First-principles data

Q: What does r2SCAN+U shifted to the HSE06 gap give for olivine LiFeAsO4?
A: The refractive index n (λ → ∞) is 1.82, the optical dielectric constant is 3.30, the refractive index at a wavelength of 589 nm is 1.85, the birefringence in the long-wavelength limit is 0.054, the birefringence value (Δn) at λ = 589 nm is 0.054 and the V_d is 36.

Q: What does r2SCAN shifted to the HSE06 gap give for Zn7O2(AsO6)(AsO4) (Imma)?
A: The refractive index n (λ → ∞) is 1.92, the optical dielectric constant is 3.68, the refractive index at a wavelength of 589 nm is 1.95, the birefringence in the long-wavelength limit is 0.019, the birefringence value (Δn) at λ = 589 nm is 0.018 and the E_onset (direct absorption, α = 1/μm) is 4.06 eV.

Task: estimate the r2SCAN shifted to the HSE06 gap result for RbPtO2 (Cmcm).
Answer: refractive index n (λ → ∞) 2.57, optical dielectric constant 6.61, birefringence in the long-wavelength limit 1.969, birefringence value (Δn) at λ = 589 nm 0.653, E_onset (direct absorption, α = 1/μm) 1.67 eV and computed offset of the absorption onset above the band gap 0.01 eV

Task: estimate the r2SCAN shifted to the HSE06 gap result for BaMo2O4(PO4)2 (P21/c).
Answer: refractive index n (λ → ∞) 1.92, optical dielectric constant 3.67, refractive index at a wavelength of 589 nm 1.96, birefringence in the long-wavelength limit 0.141, birefringence value (Δn) at λ = 589 nm 0.150 and V_d 28

Q: What does r2SCAN+rVV10 shifted to the HSE06 gap give for C13H10Cl2N2PdS (P-1)?
A: The refractive index n (λ → ∞) is 2.11, the optical dielectric constant is 4.46, the refractive index at a wavelength of 589 nm is 2.44, the birefringence in the long-wavelength limit is 0.838, the birefringence value (Δn) at λ = 589 nm is 1.378 and the E_onset (direct absorption, α = 1/μm) is 2.33 eV.

Task: estimate the r2SCAN+rVV10 shifted to the HSE06 gap result for TlUTe2Cl (P2_1/m).
Answer: refractive index n (λ → ∞) 2.64, optical dielectric constant 6.95, refractive index at a wavelength of 589 nm 2.90, birefringence in the long-wavelength limit 0.422, birefringence value (Δn) at λ = 589 nm 0.455 and E_onset (direct absorption, α = 1/μm) 1.82 eV

Task: estimate the r2SCAN shifted to the HSE06 gap result for Cs3Tl(SeO3)2 (P-3m1).
Answer: refractive index n (λ → ∞) 1.79, optical dielectric constant 3.22, refractive index at a wavelength of 589 nm 1.84, birefringence in the long-wavelength limit 0.091, birefringence value (Δn) at λ = 589 nm 0.101 and V_d 25

Q: What does r2SCAN+rVV10 shifted to the HSE06 gap give for C12H14N2O4Zn (P-1)?
A: The refractive index n (λ → ∞) is 1.86, the optical dielectric constant is 3.45, the refractive index at a wavelength of 589 nm is 2.06, the birefringence in the long-wavelength limit is 0.649, the birefringence value (Δn) at λ = 589 nm is 1.051 and the E_onset (direct absorption, α = 1/μm) is 2.57 eV.

Task: estimate the r2SCAN+U shifted to the HSE06 gap result for BeNiGe2O6 (C2/c).
Answer: refractive index n (λ → ∞) 1.79, optical dielectric constant 3.20, refractive index at a wavelength of 589 nm 1.81, birefringence in the long-wavelength limit 0.029, birefringence value (Δn) at λ = 589 nm 0.030 and V_d 47

Q: What does r2SCAN shifted to the HSE06 gap+SOC give for Cs3Ca2I7 (I4/mmm)?
A: The refractive index n (λ → ∞) is 1.80, the optical dielectric constant is 3.25, the refractive index at a wavelength of 589 nm is 1.85, the birefringence in the long-wavelength limit is 0.006, the birefringence value (Δn) at λ = 589 nm is 0.007 and the V_d is 25.

Q: What does r2SCAN+U shifted to the HSE06 gap give for RbTlUBr6 (P-31c)?
A: The refractive index n (λ → ∞) is 1.75, the optical dielectric constant is 3.07, the refractive index at a wavelength of 589 nm is 1.80, the birefringence in the long-wavelength limit is 0.042, the birefringence value (Δn) at λ = 589 nm is 0.048 and the V_d is 23.

Task: estimate the r2SCAN+rVV10 shifted to the HSE06 gap result for Cs2PuO2Cl4 (C2/m).
Answer: refractive index n (λ → ∞) 1.76, optical dielectric constant 3.09, refractive index at a wavelength of 589 nm 1.80, birefringence in the long-wavelength limit 0.021, birefringence value (Δn) at λ = 589 nm 0.038 and V_d 19